First-principles data

According to r2SCAN, hcp Ni in P6₃/mmc (remark: doubtful: it includes the strain energy of another functional's geometry) has an energy relative to the fcc structure of 45.24 meV/atom.

According to PBEsol, NbVO5 in Cm (-2.4% biaxial strain in the (001) plane) has an electron effective mass of 1.48 electron masses.

At the PET-OMat-S (machine-learned potential) level, monoclinic RuCo₄Ni₂ in Cm (+0.8% equibiaxial strain in (010)) shows a volume of 11.5 Å³ per atom.

According to SevenNet-0 (machine-learned potential), MoFeNi2P2 in Amm2 (+1% biaxial strain in the (001) plane) has a volume of 11.9 Å³ per atom.